Computed values

Within r2SCAN, ZrB2 (P6/mmm) (AlB2 structure, sheared on the (10-11) plane in the [-12-10] direction, all other stresses zero) is found to have a shear-induced dilatation at 21% shear strain of 4.0 %, a shear-induced dilatation at 24.5% shear strain of 5.4 %, a shear-induced dilatation at 26.9% shear strain of 6.4 %, a shear-induced dilatation at 28% shear strain of 6.6 %, a shear-induced dilatation at 28.9% shear strain of 6.7 % and a shear-induced dilatation at 29.3% shear strain of 6.8 %.

Within r2SCAN, Pca2₁ HfO2 (ε_xx = ε_yy = 0% referred to the polar phase's (101) plane, this phase's own lowest-energy orientation) (remark: not checked against measurements) is found to have a short lattice constant of the pseudocubic cell of 5.030 Å, a median of the three pseudocubic lattice parameters of 5.059 Å and a max(a_pc, b_pc, c_pc) of 5.246 Å.

the gas-phase dissociative electron attachment e⁻ + InCl(OH2) → In(OH2) + Cl⁻ was studied in PBE0-D3(BJ)//ωB97X-D3(BJ) (remark: not checked against measurements), where its thermodynamic energy threshold E_thr at 0 K equals 1.07 eV.

interstitial H near the interface of nitrided SiO2 on 4H-SiC(11-20) (5.5 Å into the amorphous SiO2 from interface 1, bonded to 1 O at charge +1, bonded to 1 Si at charge -1, Fermi level at the VBM of 4H-SiC, against H2 molecules) was studied in HSE06 (remark: one site in one model; its depth differs with its charge; not checked against measurements), where its ΔH_f (q = +1) equals -0.31 eV and its ΔH_f (q = -1) equals 3.57 eV.

PtCl2 adsorbed at the (011) face of PtSi with Si termination (axis convention b < a < c) was studied in RPBE//rev-vdW-DF2 (remark: the same calculation in rev-vdW-DF2 missed its lab check on binding energies), where its adsorption free energy in the harmonic approximation at 200 °C and 10 Pa equals -2.32 eV, its adsorption free energy in the harmonic approximation at 300 °C and 10 Pa equals -2.07 eV and its adsorption free energy in the harmonic approximation at 400 °C and 10 Pa equals -1.82 eV.

a free-standing (001) film of 6 cation layers cut from tetragonal (P42/nmc) ZrO2 (indexed on a 3.6 × 3.6 × 5.2 Å cell, with 1 × (O replaced by 2 Cl) on each face per 26 Å² cell) was studied in HSE06 on r2SCAN+rVV10 geometries (remark: not checked against measurements; it may have no barrier to the lower form; only metastable), where its γ_surf (mean of both faces, relative to the crystal and free HCl and H2O at 0 K) equals 1.2 J/m², its total energy referenced to the monoclinic (P21/c) bulk crystal and isolated HCl and H2O at T = 0 K equals 409.7 meV per cation, its substitution energy per O replaced with 2 Cl, relative to the clean slab, with HCl as reactant and H2O as by-product (negative if exothermic) equals -0.168 eV, its magnitude of the vacuum-level offset between the two faces equals 0.00 eV and its Δ(E_vac − E_VBM) relative to the bare film (bulk VBM, mean of the two faces) equals 1.32 eV.

the PtSe2(1L)/Ga2Se3(1L) stack (polar Ga2Se3, α-In2Se3 prototype) (1×1-on-1×1 heterostructure, misfit strain in the polar layer, its tetrahedral side in contact, its dipole directed toward PtSe2) was studied in rev-vdW-DF2 with spin-orbit coupling (remark: not checked against measurements), where its valence band edge position E_V relative to E_vac above the slab (at 0.24 of the path from Γ to M) equals -5.063 eV, its VBM weight on layer 1 from the bottom equals 100 %, its VBM weight on layer 2 from the bottom equals 0.00 %, its CBM energy vs. the upper vacuum level (at 0.44 of Γ→M) equals -4.523 eV, its layer-projected weight of the conduction band minimum (CBM) on layer 1 from the bottom equals 6 % and its layer-projected weight of the conduction band minimum (CBM) on layer 2 from the bottom equals 94 %.

Within RPBE, Re at a Σ3(110) twist GB in bcc Mo (solute concentration at the boundary of 1 atom/0.84 nm²) (remark: only its sign in r2SCAN was checked against measurements) is found to have a ΔW_sep per solute atom (Rice-Wang), solute at the most stable site of either fracture surface, negative for embrittlement of 0.12 eV.